Calculated properties

compound	symmetry	system	method	remark	result
O interstitial near the amorphous HfO2/amorphous SiO2 interface	-	6.0 Å deep in the amorphous HfO2 measured from interface #1, number of bonds: 2 to O for charge +2 e, 3 to Hf for charge -2 e	hybrid DFT (HSE06)	one site in one model; includes a wider rearrangement of the stack; the defect moves or rebonds away from this site; not converged with the cell's size; its depth differs with its charge; this method missed its lab check; includes rebonding	mass-weighted structural difference between the equilibrium geometries in charge states 0 and -2 24.4 amu^½ Å
IGZO (InGaZnO4)	P2/m	pair made of substitutional Al on the Zn site and a Ga-site vacancy, cation-ordered cell, M = 1 μB at charge -1, M = 0 μB at charge -2	DD-r²SCAN	one charge is never the lowest (negative U); the same atoms are lower as another defect	generalised configuration coordinate offset ΔQ between the -1 and -2 charge states 3.28 amu^½ Å; maximum displacement of any atom between the q = -1 and q = -2 geometries 0.20 angstrom
rutile stannic oxide	P42/mnm	substitutional Mo on the Sn site, total magnetic moment 1 μB for q = +1 and 2 μB for q = 0	hybrid DFT (HSE06)	-	generalised configuration coordinate offset ΔQ between the +1 and 0 charge states 1.07 amu^½ Å; maximum displacement of any atom between the q = +1 and q = 0 geometries 0.08 angstrom
cubic gallium(III) phosphide	-	P-site vacancy, total magnetic moment 0 μB for q = +3 and 1 μB for q = +2	hybrid DFT (HSE06)	one charge is never the lowest (negative U)	generalised configuration coordinate offset ΔQ between the +3 and +2 charge states 4.43 amu^½ Å; maximum displacement of any atom between the q = +3 and q = +2 geometries 0.26 angstrom
4H-silicon carbide	-	pair made of substitutional Mg on the Si site and substitutional Mg on the Si site, Si h site and Si k site, spin polarization 2 μB at q=0, 3 μB at q=-1, metastable atomic arrangement at q=-1	DFT (r2SCAN)	the spin is unsure; may be a broken-symmetry spin state	generalised configuration coordinate offset ΔQ between the 0 and -1 charge states 0.88 amu^½ Å; maximum displacement of any atom between the q = 0 and q = -1 geometries 0.08 angstrom
zinc-blende cadmium telluride	-	substitutional Pb on the Cd site, total magnetic moment 1 μB for q = +1 and 0 μB for q = 0	DD-r²SCAN	-	generalised configuration coordinate offset ΔQ between the +1 and 0 charge states 3.15 amu^½ Å; maximum displacement of any atom between the q = +1 and q = 0 geometries 0.10 angstrom
oxygen vacancy (V_O) close to the interface of SnO(001) with amorphous Al2O3	-	layer: amorphous Al2O3, distance from interface 2: 6.1 Å, bonded atoms: 3 Al	HSE06+D3(BJ)	one site in one model; one charge is only metastable; not converged with the cell's size; a lower structure may be missing; this method missed its lab check; includes rebonding	mass-weighted structural difference between the equilibrium geometries in charge states +2 and 0 11.6 amu^½ Å
Ga-on-Si substitution near the SiO2/polar GaN interfaces	-	1.3 Å from the N-face GaN (000-1) interface (interface 2) into the amorphous SiO2, bonded to 1 N + 3 O	hybrid DFT (HSE06)	one site in one model; involves a charge at which the stack's own anions bond to each other; this method missed its lab check; includes rebonding	mass-weighted structural difference between the equilibrium geometries in charge states +1 and -1 7.7 amu^½ Å
near-interfacial V_O center in the SiO2 (amorphous)/β-Ga2O3(-201) stack	-	1.0 Å into β-Ga2O3 from interface 1, site bonded to 3 Ga	hybrid DFT (HSE06)	one site in one model; this method missed its lab check; includes rebonding	mass-weighted structural difference between the equilibrium geometries in charge states +2 and 0 14.3 amu^½ Å
diamond (carbon)	-	Se substitutional, overall spin moment 0 μB when the defect charge is 0, 1 μB when it is -1, metastable arrangement when it is 0	hybrid DFT (HSE06)	-	generalised configuration coordinate offset ΔQ between the 0 and -1 charge states 0.66 amu^½ Å; maximum displacement of any atom between the q = 0 and q = -1 geometries 0.06 angstrom
ordered Hf0.5Zr0.5O2	Pc	Hf-site vacancy, total magnetic moment 1 μB for q = -3 and 0 μB for q = -4	DD-r²SCAN	one charge is never the lowest (negative U)	generalised configuration coordinate offset ΔQ between the -3 and -4 charge states 3.44 amu^½ Å; maximum displacement of any atom between the q = -3 and q = -4 geometries 0.30 angstrom
interstitial H near the interface of Al2SiO5 on GaN(0001)	-	2.5 Å into the amorphous Al2SiO5 from interface 1, the Ga face, (0001), of GaN against Al2SiO5, bonded to 1 O at charge +1, bonded to 1 Al + 1 Si at charge -1	hybrid DFT (HSE06)	one site in one model; a metastable level; includes a wider rearrangement of the stack; this method missed its lab check; includes rebonding	mass-weighted structural difference between the equilibrium geometries in charge states 0 and -1 17.4 amu^½ Å
α-aluminum oxide	R-3c	pair made of substitutional Ga on the Al site and interstitial H, overall spin moment 0 μB when the defect charge is +1, 1 μB when it is 0, metastable arrangement when it is 0	DD-r²SCAN	one charge is never the lowest (negative U)	generalised configuration coordinate offset ΔQ between the +1 and 0 charge states 2.52 amu^½ Å; maximum displacement of any atom between the q = +1 and q = 0 geometries 0.50 angstrom
monoclinic ZrO2	P21/c	Se on O's site, on the O site with 3 Zr neighbours at a mean 2.09 Å, net spin 0 μB at charge +8 and 1 μB at charge +7	hybrid DFT (HSE06)	it has rearranged away from the named sites; one charge is never the lowest (negative U); an unsure charge correction	generalised configuration coordinate offset ΔQ between the +8 and +7 charge states 4.86 amu^½ Å; maximum displacement of any atom between the q = +8 and q = +7 geometries 0.57 angstrom
interstitial H near the interface of Al2O3 on cation-terminated In0.5Ga0.5As(001)	-	0.4 Å into the amorphous Al2O3 from interface 1, the upper cation-terminated (001) face of In0.5Ga0.5As against Al2O3, bonded to 1 O at charge +1, bonded to 1 In at charge -1	hybrid DFT (HSE06)	one site in one model; one charge is only metastable; includes a wider rearrangement of the stack; not converged with the cell's size; this method missed its lab check; includes rebonding	mass-weighted structural difference between the equilibrium geometries in charge states +1 and -1 18.7 amu^½ Å
an In vacancy near the interface of pseudomorphic In0.5Ga0.5As on InP(001)	-	3.7 Å into the InP from interface 1, at a site bonded to 4 P	hybrid DFT (HSE06)	one site in one model; one charge is only metastable; the defect moves or rebonds away from this site; this method missed its lab check; includes rebonding	mass-weighted structural difference between the equilibrium geometries in charge states +1 and -3 18.1 amu^½ Å